Simulation summary

CaBi2O4 (calcium bismuth oxide) [C2/c, No. 15], (10-1) facet, O-terminated, with O and Ca2Bi2 beneath, from the bulk band edges; r2SCAN; IP: 5.2 eV